Crystal; Case; Method; Remark; Energy gained by binding F, relative to interstitial F 4.9 Å into a-Al2O3, for E_F at the In0.5Ga0.5As valence-band edge [eV]; E_b,F (positive if bound) w.r.t. interstitial F 4.9 Å into amorphous Al2O3 at E_F = In0.5Ga0.5As mid-gap [eV]; E_B for F relative to F_i 4.9 Å into a-Al2O3 (E_F at In0.5Ga0.5As CBM, E_B > 0 bound) [eV]
vacancy on an O site with F incorporated, near the interface of Al2O3 on In0.5Ga0.5As(001) with As termination; 1.8 Å into the amorphous Al2O3 from interface 1, the upper As-terminated (001) face of In0.5Ga0.5As against Al2O3; r²SCAN; "one site in one model; not checked against measurements"; 1.65; 1.46; 1.27